Calculations on BiScTeO6 (P-31c) with AMSET without the carriers' screening of phonons (r2SCAN's bands fitted to HSE06's, with spin-orbit coupling) yield a mobility of electrons at 300 K by AMSET of 35 cm²/(V s), a peak power factor with electrons at 300 K by AMSET of 1.4 μW/(cm K²), a Seebeck coefficient with 10¹⁹ electrons per cm³ at 300 K by AMSET of -174 μV/K, a peak figure of merit with electrons at 300 K for an assumed lattice of 0.04, a mobility of electrons at 300 K by AMSET along the second-best axis of 38 cm²/(V s) and a rate at which polar phonons scatter electrons in the pure crystal at 300 K of 87.2 per ps.
With AMSET without the carriers' screening of phonons (r2SCAN's bands fitted to HSE06's, with spin-orbit coupling), we obtain for wurtzite-stannite Cu2CdGeS4 a mobility of electrons at 300 K by AMSET of 405 cm²/(V s), a peak power factor with electrons at 300 K by AMSET of 4.2 μW/(cm K²), a Seebeck coefficient with 10¹⁹ electrons per cm³ at 300 K by AMSET of -119 μV/K, a peak figure of merit with electrons at 300 K for an assumed lattice of 0.11, a mobility of electrons at 300 K by AMSET along the second-best axis of 391 cm²/(V s) and a rate at which polar phonons scatter electrons in the pure crystal at 300 K of 20.6 per ps.
With AMSET in r2SCAN with spin-orbit coupling, we obtain for Ca6SnO8 (Fm-3m, no. 225) (temperature: 300, carriers: electrons, doping: 19) a mobility of electrons at 300 K by AMSET of 103 cm²/(V s), a Seebeck coefficient with 10¹⁹ electrons per cm³ at 300 K by AMSET of -154 μV/K and a peak power factor with electrons at 300 K by AMSET of 3.5 μW/(cm K²).
Calculations on Be4Te3Se (P-4m2, no. 115) (temperature: 300, carriers: electrons, doping: 19) with AMSET, without screening, in r2SCAN with spin-orbit coupling yield a mobility of electrons at 300 K by AMSET of 378 cm²/(V s), a Seebeck coefficient with 10¹⁹ electrons per cm³ at 300 K by AMSET of -209 μV/K and a peak power factor with electrons at 300 K by AMSET of 7.8 μW/(cm K²).